DFT results

Calculations on the band of the antisymmetric Ge-H stretch of GeH3 bonded to Ge (4 modes per cell) at the reacting site after the step Ge2H6(g) → GeH3* + GeH3* (at the two atoms of one dimer (bare Ge and bare Ge)) on otherwise H-terminated Ge(001)-2×1 (2.6 nm² cell) with PBEsol (remark: not checked against measurements; the product may have lower forms; rough, from few k-points) yield an in-plane IR intensity per cell (x + y) of 570 km/mol. With r2SCAN+rVV10, we obtain for the band of the Si-O stretch of OH bonded to Si (mixed with the motion of the slab's own bonds; the lower in wavenumber of 2 such; 4 modes per cell) at the reacting site before the step O-H* + Hf(NEtMe)4 → O-Hf(NEtMe)3* + HNEtMe on amorphous SiO2 with 4.1 OH per nm² (1.5 nm² cell) (remark: not checked against measurements; one small patch, and a learned potential made the glass) an absolute IR intensity A per cell (E-field perpendicular to the surface) of 270 km/mol. Calculations on the band of the bend of CH bonded to two C (the 6th highest in wavenumber of 9 such; one mode per cell) at the reacting site after the step N-H* + SiPh(OMe)3 → N-SiPh(OMe)2* + MeOH on β-Si3N4(0001) with 6.0 NH2 and 6.0 NH per nm² (1.5 nm² cell) with PBEsol (remark: not checked against measurements; the product may have lower forms) yield an absolute IR intensity A per cell (E-field perpendicular to the surface) of 0.6 km/mol. With rev-vdW-DF2, we obtain for the band of the bend of CH bonded to two C and Ir (mixed with the bend of CH bonded to two C and Pt; the 2nd highest in wavenumber of 6 such; one mode per cell) at the reacting site after the step Pt(MeCp)Me3 → Pt(MeCp)Me2* + Me* on bare Ir(111) (1.0 nm² cell) (remark: not checked against measurements; other bonds also changed, which the equation doesn't show; the product may have lower forms) an absolute IR intensity A per cell (E-field perpendicular to the surface) of 0.1 km/mol. With r2SCAN+rVV10, we obtain for the band of the symmetric Ru-C stretch of CH2 bonded to C and two Ru (mixed with the skeletal bend at CH2 bonded to C and two Ru; one mode per cell) at the reacting site after the step ZnEt2 → ZnEt* + Et* on Ru(0001), with a quarter layer of O in hcp hollows (2×2) (1.0 nm² cell) (remark: not checked against measurements; the product may have lower forms) an absolute IR intensity A per cell (E-field perpendicular to the surface) of 0.0 km/mol. With PBEsol, we obtain for the band of the antisymmetric Hf-Cl stretch of Cl bonded to Hf (one mode per cell) at the reacting site after the step S-H* + HfCl4 → S-HfCl3* + HCl on H2S/zb-ZnS(110) (one molecule per top-layer Zn, 1/3 dissociated into SH and H) (1.2 nm² cell) (remark: not checked against measurements; the product may have lower forms; rough, from few k-points) an in-plane IR intensity per cell (x + y) of 170 km/mol. Calculations on the band of the C-C stretch of CH bonded to two C and Ru (the lower in wavenumber of 2 such; one mode per cell) at the reacting site after the step Si-H* + RuCp2 → Si-Ru(C5H5)* + CpH on Si(100)-(2×1), with one H on each dimer atom (1.2 nm² cell) with PBEsol (remark: not checked against measurements; the product may have lower forms) yield an absolute IR intensity A per cell (E-field perpendicular to the surface) of 3.6 km/mol. Calculations on the band of the umbrella of CH3 bonded to N (6 modes per cell) at the reacting site after the step O-H* + Hf(NMe2)4 → O-Hf(NMe2)3* + HNMe2 on Si0.5Ge0.5(100) surface with OH on the dimer Si and H on the dimer Ge, in a zigzag pattern along each row (1.2 nm² cell) with PBEsol (remark: not checked against measurements; one random arrangement of the alloy; the product may have lower forms) yield an absolute IR intensity A per cell (E-field perpendicular to the surface) of 2.6 km/mol. With r2SCAN+rVV10, we obtain for the band of the bend of OH bonded to two Hf (mixed with the antisymmetric Hf-O stretch of OH bonded to two Hf; the 3rd highest in wavenumber of 4 such; one mode per cell) at the reacting site after the step O-H* + HfCl4 → O-HfCl3* + HCl on a-HfO2 terminated by OH at an areal density of 6.7 nm⁻² (1.2 nm² cell) (remark: not checked against measurements; one small patch, and a learned potential made the glass; the product may have lower forms) an absolute IR intensity A per cell (E-field perpendicular to the surface) of 11 km/mol. Calculations on the band of the bend of OH bonded to two Al and Mo (one mode per cell) at the reacting site before the step O-H* + (O)2MoF4* → (O)3MoF3* + HF (earlier: MoF6 binds at O-H and loses F as HF, then the grafted group loses F as HF to another O-H) on α-Al2O3(0001) (hydroxylated, bridging OH: 15.3 nm⁻²) (1.4 nm² cell) with PBEsol (remark: not checked against measurements; less sure, as it couples to atoms that were held) yield an absolute IR intensity A per cell (E-field perpendicular to the surface) of 13 km/mol. With PBEsol, we obtain for the band of the Ga-O stretch of OH bonded to Ga (the higher in wavenumber of 2 such; one mode per cell) at the reacting site before the step O-H* + O-AlMe2* → (O)2AlMe* + CH4 (earlier: AlMe3 monomer binds at O-H and loses Me as CH4) on a-InGaZnO4 terminated by OH at an areal density of 6.9 nm⁻² (1.2 nm² cell) (remark: not checked against measurements; one small patch, and a learned potential made the glass) an absolute IR intensity A per cell (E-field perpendicular to the surface) of 5.2 km/mol. With PBEsol, we obtain for the band of the bend of CH bonded to two C and two Mo (mixed with the C-C stretch of CH bonded to two C and Mo; skeletal bend at CH bonded to two C and two Mo; the 2nd highest in wavenumber of 3 such; one mode per cell) at the reacting site after the step aniline → NHPh* + H* (aniline dissociates at a bond to H) on Mo(110) (clean) (1.1 nm² cell) (remark: not checked against measurements; the product may have lower forms) an absolute IR intensity A per cell (E-field perpendicular to the surface) of 0.3 km/mol. Calculations on the band of the bend of CH bonded to three Si (2 modes per cell) at the reacting site after the step SiH4(g) → SiH3* + H* (at an atom of a step's edge and the lower terrace's nearest (bare Si and bare C); with very narrow terraces) on otherwise H-covered 4H-SiC(000-1) with bilayer steps (2.6 nm² cell) with r2SCAN+rVV10 (remark: not checked against measurements; the product may have lower forms) yield an absolute IR intensity A per cell (E-field perpendicular to the surface) of 0.7 km/mol. With rev-vdW-DF2, we obtain for the band of the bend of OH bonded to two Zr (the higher in wavenumber of 2 such; one mode per cell) at the reacting site before the step O-HfCl3* + H2O → O-HfCl2(OH)* + HCl (earlier: HfCl4 binds at O-H and loses Cl as HCl) on hydroxylated (-111)-oriented monoclinic ZrO2 surface with 4.5 × 10¹⁴ bridging OH/cm² (1.3 nm² cell) (remark: not checked against measurements) an absolute IR intensity A per cell (E-field perpendicular to the surface) of 0.2 km/mol. With r2SCAN+rVV10, we obtain for the band of the Co-S stretch of S bonded to C and three Co (mixed with the skeletal bend at S bonded to C and three Co; skeletal bend at Co bonded to 9 Co and S; the higher in wavenumber of 2 such; one mode per cell) at the reacting site after the step EtSH → SEt* + H* (EtSH dissociates at a bond to H) on Co(0001) (clean) (0.8 nm² cell) (remark: not checked against measurements; the product may have lower forms) an absolute IR intensity A per cell (E-field perpendicular to the surface) of 0.0 km/mol. With r2SCAN+rVV10, we obtain for the band of the bend of NH bonded to three Ga (the lower in wavenumber of 2 such; one mode per cell) at the reacting site before the step N-H* + SiMe3(NMe2) → N-SiMe3* + HNMe2 on GaN(10-10) passivated with one NH2 group on every outermost Ga and one H atom on every outermost N (1.0 nm² cell) (remark: not checked against measurements) an absolute IR intensity A per cell (E-field perpendicular to the surface) of 0.2 km/mol. Calculations on the band of the bend of CH bonded to two C and Rh (mixed with the C-C stretch of CH bonded to two C and Rh; the highest in wavenumber of 6 such; 2 modes per cell) at the reacting site after the step RuCp2 → Ru(C5H5)* + C5H5* on Rh(111) (clean) (1.0 nm² cell) with PBEsol (remark: not checked against measurements; the product may have lower forms) yield an absolute IR intensity A per cell (E-field perpendicular to the surface) of 0.0 km/mol.